Computed values

- beta-Ga2O3 (C2/m), Ge on Ga's site next to Ti on Ga's site, charge +1, spin 1/2, on the Ga site with 4 O at a mean 1.84 Å and the Ga site with 6 O at a mean 2.00 Å, about C1 symmetry, nucleus: Ga with 6 O at 1.93 to 2.04 Å, 3.11 Å from the atom with the most spin: r²SCAN on HSE06 geometries CQ(⁶⁹Ga) 14.2 MHz, spin-up minus spin-down electron count in the atom's Voronoi cell 0.006 electrons
- GaN, defect pair of Fe substituting for Ga and Be substituting for Ga, charge -1, spin 5/2, about C1 symmetry, nucleus: Ga with 4 N at 1.95 Å, 3.17 Å from the atom with the most spin: PBEsol on HSE06 geometries CQ(⁶⁹Ga) 2.90 MHz, spin-up minus spin-down electron count in the atom's Voronoi cell 0.013 electrons